Computed values

Task: estimate the DFT (LDA) result for Ca2Co4B4ON [Cmmm] (+2.4% uniaxial strain along [100], other dimensions held).
Answer: density of states within about 0.4 eV of the Fermi energy 0.564 states/eV per atom

Q: What does DFT-r2SCAN give for SrZn₂PbTeSe₃ [Pm, No. 6]?
A: The harmonic mean of the directional hole effective masses is 0.538 m0.